DFT results

Compound & Symmetry & Theory & Result \\
\hline
orthorhombic FeP$_4$O$_{12}$ & Pnma, orthorhombic & r²SCAN+U & Fe 3d orbital occupancy per atom 5.5; occupied Fe 3d band centre relative to the VBM -5.66 eV; P 3p orbital occupancy per atom 1.1; occupied P 3p band centre relative to the VBM -5.72 eV; O 2p orbital occupancy per atom 5.0; occupied O 2p band centre relative to the VBM -2.88 eV \\
hexagonal AlTaMg$_2$B$_8$ & P6/mmm, hexagonal & r2SCAN meta-GGA & unscreened plasma energy of the conduction electrons 5.12 eV; minimum unscreened plasma energy over polarizations 3.11 eV; plasmonic figure of merit −ε′/ε″ at 633 nm 0.11; solar absorptance α$_s$ (opaque) 46 %; visible transmittance T$_{vis}$ at a film thickness of 10 nm 36 %; width of the hyperbolic region 0.00 eV \\